Simulation summary

SiO2 (amorphous, surface OH: 4.1 nm⁻²), band of the Hf-N stretch of N bonded to two C and Hf (mixed with the rock of CH3 bonded to N; symmetric N-C stretch of CH3 bonded to N; one mode per cell) at the reacting site before the step O-H* + (O)2Hf(C5H5)(NMe2)* → (O)3Hf(C5H5)* + HNMe2 (earlier: HfCp(NMe2)3 binds at O-H and loses NMe2 as HNMe2, then the grafted group loses NMe2 as HNMe2 to another O-H), 1.5 nm² supercell / rev-vdW-DF2 (remark: such values missed their lab check in r2SCAN+rVV10; one small patch, and a learned potential made the glass) / harmonic vibrational wavenumber ν̃ 535 1/cm